DFT results

| formula | space group | case | functional | remark | result |
|---|---|---|---|---|---|
| non-crystalline Hf2Si2O5N2 | - | reaction Hf-N + H2 → Hf-H + H-N of one molecule with one Hf-N bond, at one 2.01 Å bond picked for a low transition state, with the attacked Hf bonded to 3 O and 2 N, and the leaving N to 4 Hf at angles of 96°, 103° and 151° to the bond, in the product | r2SCAN+rVV10 | a learned potential made the glass; other bonds change too; the attacked bond doesn't fully break | Bader charge on the attacked Hf atom 2.45 e; Bader charge of the leaving nitrogen -1.62 e; Bader charge of the molecule-derived attacking H -0.56 e; QTAIM charge of the transferred H atom 0.37 e |
| diamond (carbon) | - | complex of germanium on a lattice site and magnesium on a lattice site (GeC–MgC), charge +1, spin 1/2, about Cs symmetry, nucleus: C with 3 C at 1.47 to 1.64 Å, 1 Mg at 1.83 Å and 1 Ge at 2.35 Å, 3.01 Å from the atom with the most spin, mean of 2 alike | DFT-HSE06 | - | principal ¹³C hyperfine coupling constant of smallest magnitude 2.44 MHz; ¹³C hyperfine tensor eigenvalue with the second-largest absolute value 2.61 MHz; largest-magnitude principal value of the ¹³C hyperfine tensor 22.6 MHz; part of the ¹³C hyperfine constant a_iso due to core-electron spin polarization -7.40 MHz |
| subsurface interstitial N under the Mo/Si-terminated tetragonal MoSi2(110) surface | - | 1.9 N atoms/nm², most stable site up to 2.15 Å deep | BEEF-vdW on rescaled rev-vdW-DF2 geometries | the same calculation in rev-vdW-DF2 missed its lab check on pure metals; a host atom moved far off its site | N absorption energy E_abs referenced to gas-phase NH3 − 3/2 H2 (negative values are exothermic) 1.87 eV; ΔE vs. N(ads) 2.22 eV |
| wurtzite zinc oxide | - | complex of a nitrogen-for-oxygen substitution and a silicon-for-zinc substitution (NO–SiZn), lowest-energy configuration for each charge state | DFT-r2SCAN | not checked against measurements | relaxation volume in charge state +1 with the Fermi level at the valence band maximum -2.8 Å^3; relaxation volume of the defect with charge +1, electron chemical potential at the CBM -1.2 Å^3; linear strain dependence of the formation energy under in-plane biaxial tension on (001), defect charge +1, Fermi level pinned at the valence band edge 21 meV/%; minimum ∂E_form/∂ε over orientations, uniaxial tension along [100] with lateral relaxation, charge state +1, Fermi level at E_v 5 meV/%; maximum strain derivative of the defect formation energy over orientations, uniaxial tension along [100], charge state +1, Fermi level at the VBM 6 meV/% |
| the reactant complex of the gas-phase ligand exchange Nb(CH3)F4 + Al(CH3)3 → Nb(CH3)2F3 + Al(CH3)2F | - | singlet | PBE0-D3(BJ)//ωB97X-D3(BJ) | not checked against measurements | H − H(separated reactants) at 298 K -41.6 kJ/mol |
| rutile tin dioxide | P4_2/mnm | bismuth-for-tin substitution (BiSn), μ_tot(q = 0) = 1 μB, μ_tot(q = -1) = 0 μB | DFT-HSE06 | such values missed their lab check | relaxation energy in charge state 0, from the equilibrium geometry of charge state -1 0.78 eV; Huang-Rhys parameter for charge state 0, from the relaxed geometry of charge state -1 14; 1D effective phonon energy ħΩ, charge 0, 0/-1 CCD 50 meV; relaxation energy in charge state -1, from the equilibrium geometry of charge state 0 0.72 eV; Huang-Rhys parameter for charge state -1, from the relaxed geometry of charge state 0 12; 1D effective phonon energy ħΩ, charge -1, 0/-1 CCD 50 meV |
| cubic Al4Sb3As | P-43m | calcium-for-aluminum substitution (CaAl), ordered alloy | DD-RSH-CAM | this method missed its lab check | highest stable charge state 0.00 e; lowest stable charge state q -1 e |
| [RuBr(H2O)5]⁺ dissolved in water | - | octahedral coordination, spin singlet | ωB97M-V/SMD//B3LYP-D4 with no outer waters | - | Ru partial atomic charge (IAO) 0.84 e; intrinsic atomic orbital (IAO) partial charge of the Br ligand -0.65 e; mean IAO partial charge on the H₂O ligands 0.16 e; max q_IAO(H) 0.435 e |
| CH3* → CH2* + H* on IrAl(110), Al/Ir termination, 7.8 CH3 per nm² precoverage | - | cell cross-section 1.02 nm^2 | harmonic transition-state theory on rev-vdW-DF2 | this method missed its lab check on clean surfaces' barriers | log10(k_f/s⁻¹) at 200 °C 7.7; log10(k_f/s⁻¹) at 300 °C 8.7; log10(k_f/s⁻¹) at 400 °C 9.3; log10 of the site-normalized backward rate constant in s⁻¹ at unit coverages, 300 °C 5.0 |
| wurtzite Al0.75Sc0.25N doped with Zr (6.25% of cation sites), charge-compensated by cation vacancies (2.08% of cation sites) | - | (0001) film, 0% biaxial strain, one Al32Sc12Zr3N48 SQS, lowest-barrier unconstrained switching path found, 48 f.u. | HSE06 on r2SCAN+rVV10 geometries | - | calculated band gap (at the transition state) 3.57 eV |
| the aqueous oxidation of the Si-Si bond of Si(OH)3-Si(SiH3)2GeH3 (a cluster model of SiGe) by H2O2 | - | 3 further explicit waters, etchant at 1 mol/L, multistep oxidation | ωB97M-V/SMD//B3LYP-D4 | this method missed its lab check | maximum Gibbs energy rise from the reactants or any minimum to a later transition state at 25 °C 104.9 kJ/mol; base-10 logarithm of the per-bond Eyring rate in s⁻¹ at 25 °C and an etchant concentration of 1 mol L⁻¹ -5.6; decimal logarithm of the second-order Eyring rate coefficient per bond in dm³ mol⁻¹ s⁻¹ at 25 °C and infinite dilution -5.6 |
| zincblende indium phosphide | F-43m | complex of a magnesium-for-indium substitution and a phosphorus monovacancy (MgIn–VP), lowest-energy configuration for each charge state | DFT-HSE06 | - | (0/2+) defect level above the top of the valence band 0.48 eV; pressure coefficient of ε(+2/0) − E_V -107 meV/GPa; pressure coefficient of the energy separation from the (+2/0) level up to the CBM 196 meV/GPa |
| a rearranged form of amorphous Si3N4 with NH2 and NH, after adsorbing 3.4 HCl per nm² | - | 1.16 nm² cell | r2SCAN+rVV10 | a rebuilt layer, which a real surface needn't reach; one patch of a glass that a learned potential made; the starting surface has a lower form | valence band maximum of the slab's upper half relative to vacuum -6.42 eV; CBM of the slab's upper half vs. vacuum -2.00 eV |
| cubic yttrium oxide | Ia-3 | complex of an aluminum-for-yttrium substitution and a germanium-for-yttrium substitution (AlY–GeY), charge +1, C1 symmetry, atom: the defect's Al, with 5 O as neighbours | DFT-r2SCAN | - | largest wavenumber from the one-atom partial Hessian (rest of the lattice frozen) 441 cm-1; ν̃_E (intermediate-stiffness axis, all other atoms fixed) 398 cm-1; Einstein wavenumber along the softest principal axis (all other atoms fixed) 306 cm-1 |
| orthorhombic lead zirconate (PbZrO3) | Pbam | silver interstitial (Ag_{i}) | DD-RSH-CAM | this charge state isn't settled | Ag–O nearest-neighbour bond length for charge +3 1.97 angstrom; Ag–O nearest-neighbour bond length for charge +1 2.21 angstrom; Ag–O nearest-neighbour bond length for charge -1 2.33 angstrom; Ag–O nearest-neighbour bond length for charge -3 2.41 angstrom; Ag–O nearest-neighbour bond length for charge -5 2.33 angstrom |
| non-crystalline ZnSnO3 | - | reaction Zn-O + H2 → Zn-H + H-O of one molecule with one Zn-O bond, one typical site: 1.99 Å bond, attacked Zn with 4 O neighbors, leaving O with 4 Zn neighbors, angles to the bond 90°, 109° and 113° | PBE0-D3(BJ) on r2SCAN+rVV10 geometries | not checked against measurements; a learned potential made the glass; the search is unsure in glasses with a metal | insertion energy of the intact molecule from the gas phase to a site beside the bond in the empty glass 1.08 eV |
| H2O* → OH* + H* on Rh(211) precovered with 1.7 hfac nm⁻² | - | 1.78 nm² cell, hfac: hexafluoroacetylacetonate | RPBE//rev-vdW-DF2 | the layer rearranges into a lower form than its reference; the layer has a lower arrangement that the search missed; counts from the reactant's rearranged layer; the search may have missed a lower arrangement of the layer | forward activation barrier from the adsorbed reactant 1.11 eV |
| reaction Ru(CH2CHCHCH2)(PhEt)* → Ru(CH2CHCHCH)(PhEt)* + H* on Ru(0001) precovered with 7.5 NH per nm² | - | 1.59 nm² cell, PhEt: ethylbenzene | optB88-vdW//rev-vdW-DF2 | the same calculation in rev-vdW-DF2 missed its lab check on clean surfaces' barriers; the layer has a lower arrangement that the search missed; the barrier may be far too high, as the path may not begin at the reactant's lowest pose | difference in gas-referenced transition-state energy between the covered and clean surfaces (covered − clean) 2.53 eV |
| amorphous indium-zinc oxide (1:3 In:Zn) | - | Zn atom (bonded to 4 O; 2.04 Å from the defect) at an O vacancy with one H 3.2 Å away (charge -1; as H on metal; the missing O was bonded to 4 Zn; the metals nearest to the vacant site are Zn at 1.5 Å, Zn at 1.6 Å, Zn at 2.0 Å, Zn at 2.7 Å and Zn at 3.2 Å) | DFT-r2SCAN | such values missed their lab check; a learned potential made the glass; it may ionize in a larger cell; metals trap two of the electrons, and in HSE06 such forms are almost never as stable as charge +1; the sign means little, as η is near 1 | QCC C_Q for Zn-67 8.3 MHz; EFG asymmetry parameter η 0.93 |
| hydroxylated α-quartz SiO2(10-10) with 7.6 vicinal silanol groups per nm² | - | N atom (in C2H8N, which has no bond to the surface; bonded to 2 H and 2 C; donating 2 H bonds to O) of reacted HNMe2 (turned into C2H8N (with H from the slab, with no bond to the surface)), adsorbed at an areal density of 0.76/nm² | PBEsol ΔSCF on r2SCAN+rVV10 geometries | not checked against measurements; other products may be lower | N 1s core-level binding energy shift relative to N bonded to H and 2 C in HNMe2 vapor 2.12 eV |
| amorphous indium-zinc oxide (2:1 In:Zn) | - | In atom (bonded to 6 O at 2.08 to 2.30 Å), quenched sample no. 3, free of defects | HSE06 on r2SCAN geometries | such values missed their lab check, which had only other elements; a learned potential made the glass | ¹¹⁵In NMR quadrupolar coupling parameter C_Q -175 MHz |
| one Se atom on free-standing graphene with a single C vacancy whose 3 rim atoms are replaced by N | - | - | HSE06-D3(BJ) on r2SCAN+rVV10 geometries | r2SCAN+rVV10 missed the one such barrier measured; bonds of the sheet break open; partly strain, at r2SCAN+rVV10's lattice constant | transition-state energy for permeation relative to the free atom 2.15 eV |
| reaction MoCp2* + H* → Mo(Cp)* + CpH* on Mo/N-terminated β-Mo2N(001) | - | - | harmonic transition-state theory on rev-vdW-DF2 | this method missed its lab check on barriers; an adsorbate's ring lies on the surface, and has nearly left its metal; a lower path, on which other bonds change too, may exist; only an estimate, as no saddle converged | log10 of the site-normalized forward rate constant in s⁻¹ at unit coverages, 200 °C -10.6; log10 of the site-normalized forward rate constant in s⁻¹ at unit coverages, 300 °C -6.2; log10 of the site-normalized forward rate constant in s⁻¹ at unit coverages, 400 °C -3.2 |
| monoclinic HfO2(-111) hydroxylated with 2.3 nm⁻² terminal and 2.3 nm⁻² bridging OH, then with 4.6 nm⁻² of the OH exchanged for F | - | one impact of a neutral 25 eV Ar atom, polar angle 0°, aim 0.1 Å from highest Hf, trajectory clearing F at 0.6 Å above the top by 1.88 Å and Hf at 0.4 Å below the top by 0.10 Å, T_slab = 0 K | r2SCAN molecular dynamics | not checked against measurements; one trajectory, not a mean | number of the slab's original bonds that stay broken between surviving atoms after relaxing 1; number of bonds newly made in the slab between the atoms left, after relaxation 0.00 |